Computed values

Q: What does r2SCAN give for Pt6AuZn [P4/mmm, No. 123]?
A: The reflectance at a wavelength of 450 nm is 63 %, the reflectance at a wavelength of 550 nm is 70 %, the reflectance at a wavelength of 633 nm is 71 % and the reflectance at a wavelength of 650 nm is 72 %.

Task: estimate the r2SCAN result for Y4AlSi3 [Pmm2, No. 25].
Answer: reflectance at a wavelength of 450 nm 42 %, reflectance at a wavelength of 550 nm 42 %, reflectance at a wavelength of 633 nm 42 % and reflectance at a wavelength of 650 nm 42 %

Task: estimate the r²SCAN+rVV10 result for TbPo [Fm-3m, No. 225].
Answer: reflectance at a wavelength of 450 nm 21 %, reflectance at a wavelength of 550 nm 17 %, reflectance at a wavelength of 633 nm 35 % and reflectance at a wavelength of 650 nm 38 %

Task: estimate the r²SCAN+rVV10 result for La3PSe2 [Immm, No. 71].
Answer: reflectance at a wavelength of 450 nm 23 %, reflectance at a wavelength of 550 nm 16 %, reflectance at a wavelength of 633 nm 8 % and reflectance at a wavelength of 650 nm 7 %

Task: estimate the r2SCAN result for ordered SrMg0.5Zn1.5Ga2 [P-4m2, No. 115].
Answer: reflectance at a wavelength of 450 nm 54 %, reflectance at a wavelength of 550 nm 54 %, reflectance at a wavelength of 633 nm 53 % and reflectance at a wavelength of 650 nm 56 %

Task: estimate the r2SCAN result for Ti2MnCu [Fm-3m, No. 225].
Answer: reflectance at a wavelength of 450 nm 53 %, reflectance at a wavelength of 550 nm 51 %, reflectance at a wavelength of 633 nm 55 % and reflectance at a wavelength of 650 nm 56 %

Task: estimate the r2SCAN result for Bi5O2S5 [C2/m].
Answer: reflectance at a wavelength of 450 nm 44 %, reflectance at a wavelength of 550 nm 40 %, reflectance at a wavelength of 633 nm 37 % and reflectance at a wavelength of 650 nm 36 %

Task: estimate the r2SCAN result for Li3CdSi [Cmcm].
Answer: reflectance at a wavelength of 450 nm 45 %, reflectance at a wavelength of 550 nm 36 %, reflectance at a wavelength of 633 nm 31 % and reflectance at a wavelength of 650 nm 29 %

Q: What does r2SCAN give for TiRh2Cu [P4/mmm, No. 123]?
A: The reflectance at a wavelength of 450 nm is 69 %, the reflectance at a wavelength of 550 nm is 66 %, the reflectance at a wavelength of 633 nm is 62 % and the reflectance at a wavelength of 650 nm is 62 %.

Q: What does r2SCAN give for Sc4AgZn2Ga [R-3m, No. 166]?
A: The reflectance at a wavelength of 450 nm is 48 %, the reflectance at a wavelength of 550 nm is 47 %, the reflectance at a wavelength of 633 nm is 49 % and the reflectance at a wavelength of 650 nm is 49 %.

Task: estimate the r2SCAN result for Ce2CoRu3 [R-3m, No. 166].
Answer: reflectance at a wavelength of 450 nm 62 %, reflectance at a wavelength of 550 nm 65 %, reflectance at a wavelength of 633 nm 66 % and reflectance at a wavelength of 650 nm 66 %

Q: What does r2SCAN give for Rh2In [Pnma, No. 62]?
A: The reflectance at a wavelength of 450 nm is 58 %, the reflectance at a wavelength of 550 nm is 63 %, the reflectance at a wavelength of 633 nm is 67 % and the reflectance at a wavelength of 650 nm is 68 %.

Task: estimate the r²SCAN+rVV10 result for EuYb2SbBr3 [P4/mmm, No. 123].
Answer: reflectance at a wavelength of 450 nm 20 %, reflectance at a wavelength of 550 nm 21 %, reflectance at a wavelength of 633 nm 19 % and reflectance at a wavelength of 650 nm 19 %

Task: estimate the r2SCAN result for Zr3Zn2In [P4/mmm].
Answer: reflectance at a wavelength of 450 nm 50 %, reflectance at a wavelength of 550 nm 49 %, reflectance at a wavelength of 633 nm 51 % and reflectance at a wavelength of 650 nm 51 %

Task: estimate the r2SCAN result for CaIrInSn [Amm2].
Answer: reflectance at a wavelength of 450 nm 43 %, reflectance at a wavelength of 550 nm 45 %, reflectance at a wavelength of 633 nm 50 % and reflectance at a wavelength of 650 nm 51 %

Task: estimate the r2SCAN result for SrPdAuAl2 [P4/nmm, No. 129].
Answer: reflectance at a wavelength of 450 nm 68 %, reflectance at a wavelength of 550 nm 74 %, reflectance at a wavelength of 633 nm 74 % and reflectance at a wavelength of 650 nm 74 %

Task: estimate the r2SCAN result for Nb5B2As [I4/mcm, No. 140].
Answer: reflectance at a wavelength of 450 nm 49 %, reflectance at a wavelength of 550 nm 51 %, reflectance at a wavelength of 633 nm 53 % and reflectance at a wavelength of 650 nm 54 %

Q: What does r2SCAN give for PtZnSi [Pnma]?
A: The reflectance at a wavelength of 450 nm is 51 %, the reflectance at a wavelength of 550 nm is 55 %, the reflectance at a wavelength of 633 nm is 56 % and the reflectance at a wavelength of 650 nm is 56 %.

Q: What does r2SCAN give for Ni7Ge [P-6m2, No. 187]?
A: The reflectance at a wavelength of 450 nm is 59 %, the reflectance at a wavelength of 550 nm is 66 %, the reflectance at a wavelength of 633 nm is 65 % and the reflectance at a wavelength of 650 nm is 66 %.

Task: estimate the r2SCAN result for Zr2Pd3 [Cmcm, No. 63].
Answer: reflectance at a wavelength of 450 nm 39 %, reflectance at a wavelength of 550 nm 36 %, reflectance at a wavelength of 633 nm 42 % and reflectance at a wavelength of 650 nm 42 %

Q: What does r2SCAN give for Nb5IrPt4 [P4/mmm, No. 123]?
A: The reflectance at a wavelength of 450 nm is 57 %, the reflectance at a wavelength of 550 nm is 62 %, the reflectance at a wavelength of 633 nm is 62 % and the reflectance at a wavelength of 650 nm is 62 %.

Task: estimate the r2SCAN result for Ba2Ag3AlSn4 [P-4m2].
Answer: reflectance at a wavelength of 450 nm 51 %, reflectance at a wavelength of 550 nm 50 %, reflectance at a wavelength of 633 nm 46 % and reflectance at a wavelength of 650 nm 47 %

Q: What does r2SCAN give for HoZn2 [Imma]?
A: The reflectance at a wavelength of 450 nm is 43 %, the reflectance at a wavelength of 550 nm is 54 %, the reflectance at a wavelength of 633 nm is 57 % and the reflectance at a wavelength of 650 nm is 59 %.

Task: estimate the r²SCAN+rVV10 result for Ba3Zn2As2P2 [C2/m, No. 12].
Answer: reflectance at a wavelength of 450 nm 40 %, reflectance at a wavelength of 550 nm 38 %, reflectance at a wavelength of 633 nm 35 % and reflectance at a wavelength of 650 nm 34 %